Simulation summary

Crystal & Case & Method & Remark & Result \\
\hline
reaction CH3O* + NH3* → CH3OH* + NH2* on N-terminated ε-TaN(10-11) & - & rev-vdW-DF2 & - & TS N···H distance (bond cleavage) 1.85 Å; forming O-H bond distance at the TS 1.04 Å; imaginary frequency of the transition state (magnitude, rigid slab) 65 cm^-1; net atomic Bader charges summed over the adsorbate in the transition state -0.59 e; ZPE correction to E$_{a}$,fwd -0.06 eV \\
surface dissociation step Hf(NH)Br$_{2}$* + * → HfNBr$_{2}$* + H* on Hf/N-terminated HfN(100) & - & rev-vdW-DF2 & the program warned about an electronic state; the barrier may be too low, as DFT didn't follow the whole path & TS N···H distance (bond cleavage) 1.38 Å; imaginary frequency of the transition state (magnitude, rigid slab) 1297 cm^-1; net atomic Bader charges summed over the adsorbate in the transition state -1.12 e; ZPE correction to E$_{a}$,fwd -0.11 eV \\
Langmuir–Hinshelwood step Cl* + NH$_{3}$* → NH$_{2}$* + HCl* over silicon-terminated C49-TiSi$_{2}$(021) (a < c < b cell) & - & rev-vdW-DF2 & - & TS N···H distance (bond cleavage) 1.58 Å; forming H-Cl bond distance at the TS 1.41 Å; imaginary frequency of the transition state (magnitude, rigid slab) 200 cm^-1; net atomic Bader charges summed over the adsorbate in the transition state -0.75 e; ZPE correction to E$_{a}$,fwd -0.17 eV \\
surface dissociation step NH$_{3}$* + * → NH$_{2}$* + H* on N/Ti-terminated TiN(100) & - & rev-vdW-DF2 & - & TS N···H distance (bond cleavage) 1.51 Å; imaginary frequency of the transition state (magnitude, rigid slab) 634 cm^-1; net atomic Bader charges summed over the adsorbate in the transition state -0.13 e; ZPE correction to E$_{a}$,fwd -0.17 eV \\
H transfer from adsorbed NH$_{3}$ to adsorbed acac, giving Hacac* + NH$_{2}$*, on Mo(111) & Hacac: acetylacetone (enol), acac: acetylacetonate & rev-vdW-DF2 & - & TS N···H distance (bond cleavage) 1.43 Å; forming O-H bond distance at the TS 1.17 Å; imaginary frequency of the transition state (magnitude, rigid slab) 1112 cm^-1; net atomic Bader charges summed over the adsorbate in the transition state -1.50 e; ZPE correction to E$_{a}$,fwd -0.14 eV \\
the reaction CHNH2* → CHNH* + H* on Al-terminated Al3Ti(110) & - & rev-vdW-DF2 & - & TS N···H distance (bond cleavage) 1.23 Å; imaginary frequency of the transition state (magnitude, rigid slab) 657 cm^-1; net atomic Bader charges summed over the adsorbate in the transition state -1.58 e; ZPE correction to E$_{a}$,fwd -0.16 eV \\
the reaction MoO(NH2)* → MoO(NH)* + H* on Mo/N-terminated β-Mo2N(001) & - & rev-vdW-DF2 & the program warned about an electronic state & TS N···H distance (bond cleavage) 1.45 Å; imaginary frequency of the transition state (magnitude, rigid slab) 1308 cm^-1; net atomic Bader charges summed over the adsorbate in the transition state -0.89 e; ZPE correction to E$_{a}$,fwd -0.18 eV \\
NH$_{2}$NH(ads) → NH$_{2}$N(ads) + H(ads) on the Rh(111) surface & - & rev-vdW-DF2 & - & TS N···H distance (bond cleavage) 1.51 Å; imaginary frequency of the transition state (magnitude, rigid slab) 1113 cm^-1; net atomic Bader charges summed over the adsorbate in the transition state -0.20 e; ZPE correction to E$_{a}$,fwd -0.19 eV \\